Computed values

neutral Si–C bond hydrolysis in Si(NH2)3–CH2SiH3 (SiCN cluster model) in water, 3 further explicit waters, in pure water, associative path
functional: ωB97M-V/C-PCM//B3LYP-D4
remark: this method missed its lab check; the change with temperature is unreliable; probably overstates the barrier, as another protonated group would leave first
log10 of the Eyring rate per bond in s⁻¹ (80 °C, in pure water): -6.2
log10 of the Eyring rate per bond in s⁻¹ (160 °C, in pure water): -3.9

reaction of OH⁻(aq) with the low-k SiOCH model cluster Si(OH)2F-CH3 that cleaves the Si–C bond, 3 further explicit waters, etchant at 1 mol/L, associative path
functional: PBE0-D3(BJ)/SMD//B3LYP-D4
remark: this method missed its lab check; the change with temperature is unreliable
log10 of the Eyring rate per bond in s⁻¹ (80 °C, 1 mol/L of etchant): -7.8

oxidative attack of CH3C(O)OOH on the Si–H bond of the SiGe model cluster Si(GeH3)2(SiH3)-H in aqueous solution, 3 further explicit waters, etchant at 1 mol/L, one-step oxidation
functional: r2SCAN-D4/SMD//B3LYP-D4
remark: this method missed its lab check; the change with temperature is unreliable; B3LYP-D4 and ωB97M-V disagree, so the saddle may be misplaced
log10 of the Eyring rate per bond in s⁻¹ (80 °C, 1 mol/L of etchant): 0.5

H3O⁺-assisted Si–O bond cleavage by HF in the low-k organosilicate cluster model Si(CH3)(OH)2-OSi(OH)3 in aqueous solution, 3 further explicit waters, etchant at 1 mol/L, its parts already together, associative path
functional: PBE0-D3(BJ)/SMD//B3LYP-D4
remark: this method missed its lab check; the change with temperature is unreliable
log10 of the Eyring rate per bond in s⁻¹ (80 °C, 1 mol/L of preassociated etchant): 2.7

B–F bond cleavage in [B(OH)F2–F]⁻ via acid hydrolysis with aqueous H3O⁺, 3 further explicit waters, etchant at 1 mol/L, dissociative path
functional: r2SCAN-D4/SMD//B3LYP-D4
remark: this method missed its lab check; the change with temperature is unreliable; rough, as its top isn't a saddle
log10 of the Eyring rate per bond in s⁻¹ (80 °C, 1 mol/L of etchant): 1.7
log10 of the Eyring rate per bond in s⁻¹ (160 °C, 1 mol/L of etchant): 2.2

Ge-O bond breaking by acid hydrolysis (H3O⁺, aqueous) in the Ge(OH)2F-OGe(OH)3 cluster model of GeO2, 3 further explicit waters, etchant at 1 mol/L, associative path
functional: PBE0-D3(BJ)/SMD//B3LYP-D4
remark: this method missed its lab check; the change with temperature is unreliable; probably too high, as the hydronium must stay beside the bond
log10 of the Eyring rate per bond in s⁻¹ (80 °C, 1 mol/L of etchant): 4.1
log10 of the Eyring rate per bond in s⁻¹ (160 °C, 1 mol/L of etchant): 3.5

Si-F hydrolysis of Si(OSiH3)(OH)2-F (fluorinated SiO2 cluster model, aqueous, HF-assisted), 3 further explicit waters, etchant at 1 mol/L, associative path
functional: r2SCAN-D4/SMD//B3LYP-D4
remark: this method missed its lab check; the change with temperature is unreliable
log10 of the Eyring rate per bond in s⁻¹ (80 °C, 1 mol/L of etchant): 1.2

aqueous cleavage of the Si-O bond of Si(OSiH3)2(SiH3)-OSiH3 (a cluster model of silicon's native oxide) by HF with H3O⁺, 3 further explicit waters, etchant at 1 mol/L, its parts already together, associative path
functional: PBE0-D3(BJ)/SMD//B3LYP-D4
remark: this method missed its lab check; the change with temperature is unreliable
log10 of the Eyring rate per bond in s⁻¹ (80 °C, 1 mol/L of preassociated etchant): 1.1

HF2⁻ attack on a Si(OH)3-OSiH3 cluster representing SiO2 with Si–O bond rupture in aqueous medium, 3 further explicit waters, etchant at 1 mol/L, associative path
functional: LC-ωPBE-D3(BJ)/SMD//B3LYP-D4
remark: this method missed its lab check; the change with temperature is unreliable
log10 of the Eyring rate per bond in s⁻¹ (80 °C, 1 mol/L of etchant): 3.6

aqueous oxidation of the Si-Si bond of Si(SiH3)(OH)2-SiH3 (a cluster model of silicon) by H2O2 with H3O⁺, 3 further explicit waters, etchant at 1 mol/L, its parts already together, multistep oxidation
functional: ωB97M-V/C-PCM//B3LYP-D4
remark: this method missed its lab check; the change with temperature is unreliable
log10 of the Eyring rate per bond in s⁻¹ (80 °C, 1 mol/L of preassociated etchant): -2.0

the aqueous cleavage of the Si-O bond of Si(OSiH3)2F-OSiH3 (a cluster model of SiO2) by NH2O⁻, 3 further explicit waters, etchant at 1 mol/L, associative path
functional: PBE0-D3(BJ)/SMD//B3LYP-D4
remark: this method missed its lab check; the change with temperature is unreliable
log10 of the Eyring rate per bond in s⁻¹ (80 °C, 1 mol/L of etchant): 4.2

OH⁻ attack on a Si(OSiH3)2(OH)-OSiH3 cluster representing SiO2 with Si–O bond rupture in aqueous medium, 3 further explicit waters, etchant at 1 mol/L, associative path
functional: DLPNO-CCSD(T)/CBS//B3LYP-D4 plus ωB97M-V/SMD solvation
remark: this method missed its lab check; the change with temperature is unreliable
log10 of the Eyring rate per bond in s⁻¹ (80 °C, 1 mol/L of etchant): 0.6

H3PO4-mediated hydrolysis of the Si–Br bond on halogen-etched silicon in aqueous media (cluster model: Si(SiH3)3–Br), 3 further explicit waters, etchant at 1 mol/L, associative path
functional: LC-ωPBE-D3(BJ)/SMD//B3LYP-D4
remark: this method missed its lab check; the change with temperature is unreliable; rough, as its top isn't a saddle
log10 of the Eyring rate per bond in s⁻¹ (80 °C, 1 mol/L of etchant): 5.7
log10 of the Eyring rate per bond in s⁻¹ (160 °C, 1 mol/L of etchant): 5.4

cleavage by OH⁻ in water of the Si–N bond of a corner Si(OH)-NH unit in the silicon nitride cage cluster Si4(NH)6 with its remaining corners capped by H, 3 further explicit waters, etchant at 1 mol/L, associative path
functional: r2SCAN-D4/SMD//B3LYP-D4
remark: this method missed its lab check; the change with temperature is unreliable; ωB97M-V's Si-N barriers are far below those from measured etch rates
log10 of the Eyring rate per bond in s⁻¹ (80 °C, 1 mol/L of etchant): 3.4

the aqueous cleavage of the Ga-O bond of Ga(OH)2(H2O)-OZn(OH)(H2O)2 (a cluster model of an oxide of In, Ga, Zn or Sn, such as IGZO or ITO) by HF with H3O⁺, 3 further explicit waters, etchant at 1 mol/L, its parts already together, a path on which the metal first binds the new group
functional: PBE0-D3(BJ)/SMD//B3LYP-D4
remark: this method missed its lab check; the change with temperature is unreliable; the metal has fewer neighbors than in many solids, so may react far more easily than its film; the metal may hold too few waters; ωB97M-V's barriers on metals are below measured ones; forms with a further bridge, which can be much lower, were left out
log10 of the Eyring rate per bond in s⁻¹ (80 °C, 1 mol/L of preassociated etchant): 4.1

aqueous-phase scission of the gallium–nitrogen bond in Ga(OH)2(H2O)-NHGa(OH)2(H2O) (a molecular model for GaN) by HCl, 3 further explicit waters, etchant at 1 mol/L, its parts already together, a path on which the metal first binds the new group
functional: LC-ωPBE-D3(BJ)/SMD//B3LYP-D4
remark: this method missed its lab check; the change with temperature is unreliable; the metal has fewer neighbors than in many solids, so may react far more easily than its film; the metal may hold too few waters; ωB97M-V's barriers on metals are below measured ones; forms with a further bridge, which can be much lower, were left out
log10 of the Eyring rate per bond in s⁻¹ (80 °C, 1 mol/L of preassociated etchant): 3.6